Simulation summary

When one Kr atom in densified a-SiO2 (at one cell's lowest site, centred 2.42 Å from the nearest atom of the undisturbed glass, closest contact Kr to O 2.82 Å) is calculated with r2SCAN+rVV10 (remark: not checked against measurements; the glass is a bond-switching model), the energy of solution from the gas phase (negative if energetically favourable) is 0.55 eV and the ΔZPE of dissolution is 0.02 eV.
When Al at the (11-23)[1-100] symmetric tilt grain boundary in hcp Ru (substituting for Ru, 3.63 solute atoms per nm²) is calculated with r2SCAN meta-GGA, the closest Al-Ru approach is 2.60 Å, the Bader charge of the Al solute is 1.91 e and the normal expansion relative to the clean grain boundary is 0.00 Å.
We ran LAK on r2SCAN geometries on an In atom (neighbours O at 2.09, 2.09, 2.28 and 2.34 Å; nearest metal Zn at 3.00 Å; 1.6 Å from the defect) with the most spin in its sphere at an O vacancy holding one H (charge 0; as H on metal; the missing O was bonded to 1 In and 2 Zn; nearest metals In at 1.6 Å, Zn at 2.2 Å, Zn at 2.4 Å, Zn at 3.1 Å and Ga at 3.4 Å) in a-In–Ga–Zn–O with cation ratio In:Ga:Zn = 1:1:2 (remark: not checked against measurements; a learned potential made the glass; it may ionize in a larger cell; the isotropic part lacks core polarization; this form is never the stable one in HSE06) and found that its A_iso(¹¹⁵In) is 3378 MHz, its ¹¹⁵In hyperfine interaction along the principal axis of weakest coupling is 3297 MHz, its A_mid(¹¹⁵In) (hyperfine principal value of intermediate magnitude) is 3304 MHz and its ¹¹⁵In hyperfine coupling tensor principal component (largest in magnitude) is 3533 MHz.
We ran RPBE on rescaled rev-vdW-DF2 geometries on the Si-terminated IrSi(011) surface with one Si atom at 4.5 Å depth replaced by Mg (axes b < a < c) (remark: the same calculation in rev-vdW-DF2 missed its lab check on pure metals; a whole plane shifted sideways, so it may depend on the slab's size) and found that its substitution energy of Mg for Si relative to bulk Mg and bulk Si is 1.58 eV.
We ran r2SCAN+rVV10//rev-vdW-DF2 on an adlayer of chd on Al-terminated RuAl(100) (1.61 nm² cell, chd: 1,3-cyclohexadiene) (remark: not checked against measurements) and found that its adsorption energy per adsorbate averaged over the adlayer, 0.6 per square nanometre, negative if bound is -1.70 eV, its adsorption energy per adsorbate averaged over the adlayer, 1.2 per square nanometre, negative if bound is -1.75 eV, its adsorption energy per adsorbate averaged over the adlayer, 1.9 per square nanometre, negative if bound is -1.74 eV and its adsorption energy per adsorbate averaged over the adlayer, 2.5 per square nanometre, negative if bound is -1.75 eV.
When a Mn_In center in bixbyite indium oxide (charge +1, spin 3/2, on the In site with 6 O at a mean 2.18 Å, about S6 symmetry, nucleus: Mn with 6 O at 1.96 Å, part of the defect and with the most spin) is calculated with HSE06 hybrid DFT (remark: transition-metal guests' couplings missed their lab check; the orbital term is left out, and may be large), the lowest-magnitude ⁵⁵Mn principal HFCC Aii is -107 MHz, the ⁵⁵Mn principal HFCC Aii (intermediate in magnitude) is -127 MHz, the ⁵⁵Mn principal hyperfine coupling constant (largest in magnitude) is -127 MHz and the core contribution to the isotropic hyperfine coupling A_iso(⁵⁵Mn) is -272 MHz.
We ran r2SCAN on r2SCAN+rVV10 geometries on a surface O atom (bonded to 3 Al, and to Al of the adsorbate; 0.1 Å below the adsorbate-free surface's top heavy atom; one of 3 alike) beside intact adsorbed AlCl3 on clean α-Al2O3(0001) (coverage 0.73 per nm²) and found that its ground-state q_Bader(O) is -1.68 e and its Bader atomic charge q(O) in the core-hole final state, hole charge counted is -0.97 e.
We ran RPBE on interstitial H at the coincidence interface of B20 CoSi(001) with O-terminated α-quartz SiO2(0001) (one solute atom per 1.54 nm², matched at 8:7 surface cells, rotated by 0°, SiO2 strained by 2.9% and 1.8%) (remark: the same calculation in r2SCAN missed its lab check; an idealized interface, with no sites tried inside the SiO2; the partner has distorted; the host has moments that may be an artifact; the interface was relaxed in a higher electronic state; the conductor would break within itself first; the fracture surfaces are metastable; the bare oxygen-rich face may have a lower form) and found that its effect of solute on work of separation, per solute atom, Rice-Wang (positive = cohesion-enhancing, negative = embrittling), CoSi-side fracture surface carrying the solute is -0.10 eV.
We ran HISS on an O vacancy close to the o-Hf0.5Zr0.5O2(100)/a-Al2O3 heterointerface (0.0 Å into the amorphous Al2O3 from interface 1, at a site bonded to 2 Al + 1 Hf + 1 Zr, Fermi level at the VBM of orthorhombic Hf0.5Zr0.5O2, against O2 molecules) (remark: one site in one model; not checked against measurements) and found that its E_f (q = +1) is 1.49 eV, its E_f (q = 0) is 6.73 eV, its E_f (q = -1) is 12.73 eV and its E_f (q = -2) is 19.30 eV.
When the elementary step CH3N(C)CHCHN(CH2)CH2* → CH2N(CH2)CHCH* + CH3NC* on Ni-terminated δ-phase Ni2Si(100) (b < a < c setting) is calculated with harmonic transition-state theory on RPBE//rev-vdW-DF2, the 200 °C forward rate constant, log10(k/s⁻¹) is 0.7, the 300 °C forward rate constant, log10(k/s⁻¹) is 2.9, the 400 °C forward rate constant, log10(k/s⁻¹) is 4.5 and the log10 of the reverse reaction rate per site in s⁻¹ at unit coverages and 300 °C is -1.5.
When the splitting of the silicon model compound Si(OH)3-SiH3 at the Si-Si bond by the OH⁻ anion in water (4 further explicit waters, etchant at 1 mol/L, associative path) is calculated with PBE0-D3(BJ)/SMD//B3LYP-D4 (remark: this method missed its lab check), the ΔG‡ at 25 °C (maximum rise in G from the reactants or any prior minimum) is 59.1 kJ/mol and the log10 of the Eyring rate constant per bond (s⁻¹) at 25 °C and 1 M etchant is 2.4.
When the D022 Al3Ti(112) / 7.3 O atoms per nm² / D022 Al3Ti(112) junction (listed from the bottom up, close-packed rows parallel, the two leads aligned) is calculated with r2SCAN + Landauer transport (remark: this method missed its lab check on sharp joins of pure metals; an idealized interface; it has moments that may be an artifact; a lower structure may exist), the RA is 1.80 fΩ m², the mean electron reflectance is 48.2 % and the G/A (Landauer) is 0.2673 ×10¹⁵ S/m².